Simulation summary

surface reaction CH₂CCH(ads) + O(ads) → CH₂CC(ads) + OH(ads) on Cu(111) | r2SCAN+rVV10//rev-vdW-DF2 (remark: the same calculation in rev-vdW-DF2 missed its lab check) | activation barrier from the separately adsorbed reactants 0.86 eV
charge-compensated La/Ti co-doped polar orthorhombic HfO₂ (Pca2_1) with La on 12.5% and Ti on 6.25% of cation sites and vacancies on 3.12% of O sites, stress-free, one quasi-random Hf26La4Ti2O62 cell, single domain, axis 1 the long one and 3 along the polarization as counted from fluorite | PBEsol (remark: not checked against measurements; the polar phase is strongly distorted; uncertain, as one strain is very soft; functionals disagree widely) | piezoelectric constant d33 -5.0 pm/V
AsO + Br⁻ channel of DEA to gaseous AsOBr | B2GP-PLYP-D3(BJ)//ωB97X-D3(BJ) (remark: not checked against measurements) | thermochemical threshold energy at 0 K -0.42 eV
InGaZnO4 (P2/m), Hf on In's site next to Zn on Ga's site, Ga and Zn ordered in rows, charge 0, on the In site with 6 O at 2.17 to 2.23 Å, atom: Zn with 5 O at 1.99 to 2.15 Å, part of the defect | PBEsol ΔSCF on r2SCAN geometries (remark: such values missed their lab check, which had only other elements) | core-level Zn 2p binding-energy shift (relative to the perfect crystal) -0.26 eV
CH₃CH₂CHC* → CH₃CHCHC* + H* on the Si-terminated tetragonal WSi₂(112) surface | harmonic transition-state theory on RPBE//rev-vdW-DF2 | log10 of the forward rate constant in s⁻¹ (200 °C) 10.6 | log10 of the forward rate constant in s⁻¹ (300 °C) 11.1 | log10 of the forward rate constant in s⁻¹ (400 °C) 11.4 | log10 of the backward rate constant in s⁻¹ (300 °C, per site at unit coverages) 4.6
hydrogenated a-SiCN containing 39 atom % H (Si₃₆N₂₂C₂₈H₅₄ supercell), reaction Si-N + HF → Si-F + H-N of one molecule with one Si-N bond, at one 1.77 Å bond picked as typical, with the attacked Si bonded to 1 N and 3 C, and the leaving N to 3 Si at angles of 113° and 119° to the bond | r2SCAN+rVV10 (remark: the glass is a bond-switching model) | zero-point correction to the energy of the molecule beside the bond before it reacts (relative to the free gas and the empty glass) 0.06 eV | zero-point correction to the reaction energy (from the free gas and the empty glass) 0.11 eV
an isolated pair of neutral Ca and Lu atoms, lowest electronic state found, head-on collision, by centre-of-mass energy | scalar-relativistic r2SCAN (remark: not checked against measurements) | distance of closest approach (at 1 eV) 2.284 Å | distance of closest approach (at 3 eV) 2.013 Å | distance of closest approach (at 10 eV) 1.673 Å | distance of closest approach (at 30 eV) 1.378 Å | distance of closest approach (at 100 eV) 1.074 Å | distance of closest approach (at 300 eV) 0.833 Å
0.5 ML O(3-fold hollow)/Mo(110)-(2×1), Cl atom (bonded to Al) of intact adsorbed AlCl3, coverage 0.89 per nm² | r2SCAN on r2SCAN+rVV10 geometries (remark: at best metastable, as a reacted form is lower) | Bader charge of Cl (ground state) -0.79 e | Bader charge of Cl (with the core hole, counting its charge) 0.01 e | adsorbate's gain of Bader electrons with the core hole (which overstates the charge transfer) 0.32
non-crystalline In–Ga–Zn oxide with [In]:[Ga]:[Zn] = 1:4:1, O atom (bonded to 3 Ga; 2.75 Å from the defect) at an O vacancy (charge +2; the missing O was bonded to 1 In and 2 Ga; nearest metals Ga at 2.1 Å, Ga at 2.3 Å, Ga at 2.5 Å, In at 2.9 Å and Ga at 2.9 Å) | HSE06 on r2SCAN geometries (remark: such values missed their lab check; a learned potential made the glass) | quadrupole coupling C_Q of ¹⁷O 5.85 MHz
CH₃CHCH₂N(CH₃)CH₃(ads) → CH₃N(CH₃)CH₂CHCH₂(ads) + H(ads) on Al-terminated θ-phase CuAl₂(001) | optB88-vdW//rev-vdW-DF2 (remark: not checked against measurements) | reaction energy (each species adsorbed separately) 0.36 eV
corundum-type gallia, Mo at an interstitial site (Moᵢ) | HSE06 (remark: the guest may have taken a host atom's site; this charge state isn't settled) | distance from the Mo atom to its nearest neighbour, O (charge +6) 1.75 Å | distance from the Mo atom to its nearest neighbour, O (charge +5) 1.79 Å | distance from the Mo atom to its nearest neighbour, O (charge +4) 1.89 Å | distance from the Mo atom to its nearest neighbour, O (charge +3) 2.04 Å
Σ83 (735)[11-2] symmetric tilt grain boundary in fluorite NiSi2 | r2SCAN | shortest Ni-Ni distance 2.52 Å | shortest Ni-Si distance 2.22 Å | shortest Si-Si distance 2.26 Å
wurtzite AlN with 4.17% Hf on the cation sublattice and 4.17% C on the anion sublattice, stress-free, one quasi-random Al46Hf2C2N46 cell | HSE06 (remark: not checked against measurements) | lattice constant a 3.141 Å | lattice constant c 4.954 Å
amorphous SiBCN network in which 8% of the atoms are hydrogen (simulation cell Si₂₈B₂₄N₅₄C₈H₁₀), reaction Si-C + HBr → Si-Br + H-C of one molecule with one Si-C bond, lowest found in a search over such bonds | r2SCAN on r2SCAN+rVV10 geometries (remark: the same calculation in r2SCAN+rVV10 missed its lab check on reaction energies; the glass is a bond-switching model; this glass's gap and easiest reactions may be those of defects; the attacked bond doesn't fully break) | reaction energy (from the free gas and the empty glass, negative if favourable) -2.30 eV
amorphous InGaO_x (In/Ga = 1/5), O atom (bonded to 2 In and 2 Ga; 3.20 Å from the defect) at interstitial H (charge -1; as H on metal; nearest metals Ga at 1.7 Å, In at 2.0 Å, Ga at 3.1 Å, Ga at 3.2 Å and Ga at 3.2 Å) | r2SCAN (remark: not checked against measurements; a learned potential made the glass; usually not the lowest form at this charge; includes a lasting rearrangement of the glass; without the cell's charged background, about 0.2 eV higher per unit of positive charge; with the core hole its sign may differ) | initial-state O 1s binding-energy shift (relative to its element's mean in the defect-free film) 0.16 eV | initial-state O 1s binding-energy shift (relative to the same atom without the defect) -0.02 eV
the gas-phase ion-pair formation e⁻ + Mo(PF3)2 → Mo(PF3)⁺ + PF3⁻ + e⁻ | PBE0-D3(BJ)//ωB97X-D3(BJ) (remark: not checked against measurements; a ground state's spin is unsure) | thermochemical threshold energy at 0 K 7.99 eV
Si₃₂P₄O₇₄ model of phosphosilicate glass with one phosphorus atom per eight silicon atoms, one N2 molecule | rev-vdW-DF2 on r2SCAN+rVV10 geometries (remark: not checked against measurements; the glass is a bond-switching model) | solution energy at the lowest site (from the free gas, negative if bound, median over 5 cells) -0.24 eV
molybdenum(IV) telluride (P2₁/m), r2SCAN structure, axes b < a < c | PBEsol + Boltzmann transport with a constant mean free path (remark: the same calculation in r2SCAN missed its lab check; without dispersion, so weakly bound layers or chains may lie too far apart; so anisotropic that a polycrystal's value can lie far from the mean) | apparent carrier density from the size of the mean Hall coefficient at 295 K 0.183 ×10²² cm⁻³ | Hall mobility at 295 K per nm of mean free path 3.14 cm²/(V s)
thermal ALD of IrSi on Si-terminated IrSi(011) (axes b < a < c) from Ir(acac)3, then Si2Cl6, then H2, doses: 10 Pa for 2 s then 100 Pa for 10 s then 100 Pa for 10 s, with 5 s purges, acac: acetylacetonate | a mean-field microkinetic model on r2SCAN+rVV10//rev-vdW-DF2 (worse than guessing on published processes) (remark: this model missed its lab check; growth from the precursor alone may be false; the model has no sink for the precursor's carbon, so any that stays limits growth; no growth of IrSi, with solid SiO2 favoured; that may be false, as this functional puts deposition too far uphill) | net Ir growth per cycle (100 °C) 0.00 atoms/nm² | net Si growth per cycle (100 °C) 0.00 atoms/nm²
bare Ru(0001) versus amorphous Si3N4 with 4.3 NH2 and 4.3 NH per nm², initial uptake of tricarbonyl(2,3-dimethylbutadiene)ruthenium after the inhibitor acetylacetone (enol) (100 Pa; a layer with a one-molecule gap in each cell wherever it stays), precursor at 10 Pa | transition-state theory on optB88-vdW//r2SCAN+rVV10 (no better than guessing on published processes) (remark: r2SCAN+rVV10 missed its lab check on sticking probabilities; first steps on ideal surfaces, not a film's selectivity; one patch of a glass that a learned potential made; the slab has a lower form; this approach missed its lab check on selectivity; uptake on Ru(0001) may be too high) | log10 of the uptake rate on Ru(0001) over that on Si3N4 (150 °C) 15.7 | log10 of the uptake rate on Ru(0001) over that on Si3N4 (250 °C) 13.6 | log10 of the uptake rate on Ru(0001) over that on Si3N4 (350 °C) 12.0
the gas-phase dissociation SiHClBr2 → SiClBr2 + H | B2GP-PLYP-D3(BJ)//ωB97X-D3(BJ) (remark: not checked against measurements) | bond dissociation energy at 0 K 3.68 eV
methylated amorphous SiO₂ as a model for SiOCH, with 2.8 Si–CH₃ nm⁻² and 1.4 OH nm⁻², butylamine adsorbed, 1.45 nm² cell, gas at 10 Pa | transition-state theory on ωB97M-V//r2SCAN+rVV10 (remark: not checked against measurements; one patch of a glass that a learned potential made; the slab may have a lower form) | log10 of the equilibrium fractional coverage by the intact molecule, ignoring reactions (250 °C) -4.5
indium monoarsenide (F4̄3m), coherent (111) twin boundary, a rotation twin, under 3% tensile strain along the plane's normal, counting the work against that constant stress | PBEsol on r2SCAN geometries (remark: not checked against measurements) | fault energy 13.6 mJ/m²
Ti(NH₂)F₃* dissociation into TiF₃* and NH₂* on the N/Ti-terminated TiN(100) surface | rev-vdW-DF2 (remark: this method missed its lab check) | activation barrier from the adsorbed reactant 1.91 eV